At the PW91 level, BiTiO3 (space group Pm-3m) shows a DOS near EF (about ±0.2 eV) of 0.463 states/eV per atom. According to PBEsol, Y2In2AlN5 (space group R-3m) (+1% biaxial strain parallel to (0001)) has an atomic volume of 12.6 Å^3/atom. At the PBEsol level, MnCoB4 (space group Pmm2) (+2.4% biaxial strain in the (001) plane) shows a cell length a of 2.877 Å, a cell length b of 4.441 Å, a unit-cell edge length c of 3.716 Å, a ρ of 5.495 g cm⁻³, an average nearest-neighbour interatomic distance of 1.890 Å and a shortest bond length from Mn to its first coordination sphere of 2.028 Å. At the GFN1-xTB (tight binding) level, Mo6PbSe4S4 (space group P-1) (remark: doubtful: the average over energy may be far from the value at the Fermi level itself, and can even change the other way) shows a DOS near EF (about ±0.4 eV) of 0.634 states/eV per atom. At the PET-MAD-S 1.6 (machine-learned potential) level, Ga3AlAs2Bi2 (space group Pm) (+2% biaxial strain in the (001) plane) shows an atomic volume of 28.1 Å^3/atom. At the PET-OMat-S (machine-learned potential) level, Ti3Mn3InSb (space group Amm2) (+0.8% biaxial strain in the (001) plane) shows an atomic volume of 16.7 Å^3/atom. At the Stillinger-Weber (force field) level, c-silicon shows a transverse sound velocity vt of the polycrystalline aggregate of 4.535 km/s and a Debye temperature ΘD from the average sound velocity of 555.1 K. Measurements on it find a transverse speed of sound of 5.84 km/s and a Debye temperature of 640 K. According to rev-vdW-DF2, CdSnO2 (space group P2_1/m) (same cell size and shape as PbSnO2) has an average nearest-neighbour interatomic distance of 2.167 Å and an average of the 4 shortest interatomic distances from the Cd site of 2.241 Å. At the LDA level, NaSn3 (space group Pm-3m) (uniaxial [001] strain of +2.4%) shows a DOS near EF (about ±0.2 eV) of 0.415 states/eV per atom and a tension-positive uniaxial stress of 0.566 GPa. According to PBEsol, Al6As5Sb (space group Cm) has a ΔEf of -0.36 eV per atom. At the PBE+U level, oxygen-deficient perovskite Ca2Mn2O5 shows a cell length a of 5.550 Å, a cell length b of 10.15 Å and a unit-cell edge length c of 3.856 Å. At the PBEsol level, ZrTiO4 (space group Pc) (remark: doubtful) shows a mh* (harmonic average over directions) of 2.853 m_0.